DFT results

Compound & Space group & Theory & Remark & net magnetization [μ_B/atom] \\
\hline
ThH₂I₂ & No. 164 & r2SCAN+D4 & - & 0.00 \\
CdHTeF & No. 173 & r2SCAN meta-GGA & - & 0.00 \\
K₃Ba₂Bi₂H & No. 119 & r2SCAN meta-GGA & - & 0.00 \\
LiCuS & No. 63 & vdW-DF-cx & - & 0.00 \\
CaCuAs & No. 194 & HSE06 hybrid DFT & - & 0.00 \\
RbCaI₃ & No. 62 & r2SCAN meta-GGA & - & 0.00 \\
ordered K₀.₅Na₀.₅AlTe₂ & No. 82 & r2SCAN+rVV10 & - & 0.00 \\
CsTl₂VO₄ & No. 121 & r2SCAN+rVV10 & - & 0.00 \\
YPd₅Al₂ & No. 139 & r2SCAN meta-GGA & - & 0.00 \\
Rb3Sb2Br9 & P-3m1 & r2SCAN+rVV10 & - & 0.00 \\
FrBiF₆ & No. 148 & r2SCAN meta-GGA & - & 0.00 \\
W₃Re & No. 223 & r2SCAN meta-GGA & - & 0.00 \\
LaAu5 & P6/mmm & r2SCAN meta-GGA & - & 0.00 \\
Li₂PdH₂ & No. 139 & HSE06 hybrid DFT & - & 0.00 \\
perovskite-type YRh₃B & No. 221 & r2SCAN meta-GGA & the magnetic order is undecided & 0.11 \\
CsH₂AsO₄ (cesium dihydrogen arsenate) & No. 43 & r2SCAN+rVV10 & - & 0.00 \\
La₂Zn₅Sn & No. 63 & r2SCAN+rVV10 & - & 0.00 \\
KBaSb & No. 216 & r2SCAN+rVV10 & - & 0.00 \\
Rb2PtP2 & Cmcm & r2SCAN+rVV10 & - & 0.00 \\
Zr2GeO6 & C2 & r2SCAN meta-GGA & - & 0.00 \\
TlPbOF & Pmn21 & r2SCAN+rVV10 & - & 0.00 \\
SrNb2O6 & C2/m & r2SCAN meta-GGA & - & 0.00 \\
KPdTlP2 & Cmcm & r2SCAN+rVV10 & - & 0.00 \\
Si₂As₆O₇ & No. 148 & r2SCAN meta-GGA & - & 0.00 \\
Zr₂BeSi₃ & No. 187 & r2SCAN meta-GGA & - & 0.00 \\
Ta₂WOs & No. 123 & r2SCAN meta-GGA & - & 0.00 \\
KH₂ClF₆ & No. 2 & HSE06 hybrid DFT & - & 0.00 \\
half-Heusler TaIrSn & - & r2SCAN+rVV10 & - & 0.00 \\
RbTlCl & No. 51 & r2SCAN+rVV10 & - & 0.00 \\
BaLaAgCl6 & P-6 & r2SCAN meta-GGA & - & 0.00 \\
LiPb₂NdS₄ & No. 65 & r2SCAN+rVV10 & 4f moments left out & 0.00 \\
Li₂CaSc₃Al₄ & No. 123 & r2SCAN meta-GGA & - & 0.00 \\